r2SCAN+U gives monoclinic Fe3O16P4V in Pm, #6 an effective mass of electrons of 6.70 m₀.
r2SCAN gives bcc Be an imaginary part of the interband dielectric function at 3 eV of 15 and an imaginary part of the interband dielectric function at 5 eV of 15.